First-principles data

GaAlSb2 [P-4m2] | r²SCAN+rVV10 | formation energy: -0.21 eV per atom
tetragonal Be3 P2 Se2 [I4_1/amd, No. 141] | r²SCAN+rVV10 | formation energy: -0.67 eV per atom
rhombohedral B2 Lu1 O6 Y1 [R-3, No. 148] | r²SCAN0 | formation energy: -3.40 eV per atom
hexagonal O9 Ti2 Zr7 [P-62m, No. 189] | r²SCAN+U | formation energy: -2.89 eV per atom
monoclinic Ge1 Ir1 Se1 [P2_1/c, No. 14] | r²SCAN+rVV10 | formation energy: -0.51 eV per atom
rhombohedral F2 Na2 S2 Sn1 [R-3m, No. 166] | DFT-r2SCAN | formation energy: -1.80 eV per atom
tetragonal La1 Si1 Zn3 [I4mm, No. 107] | DFT-r2SCAN | formation energy: -0.51 eV per atom
ScIrGa [Cmcm] | DFT-r2SCAN | formation energy: -0.88 eV per atom
rhombohedral As1 Bi1 Sb2 [R3m, No. 160] | r²SCAN+rVV10 | formation energy: 0.03 eV per atom
tetragonal Hg1 Li5 Nb1 Rh4 Sc4 Sn5 [I-4, No. 82] | DFT-r2SCAN | formation energy: -0.71 eV per atom
tetragonal B2 Be1 N4 Si1 [I-4, No. 82] | DFT-r2SCAN | formation energy: -1.25 eV per atom
rhombohedral In1 Se2 Tl1 [R3m, No. 160] | DFT-r2SCAN | formation energy: -0.65 eV per atom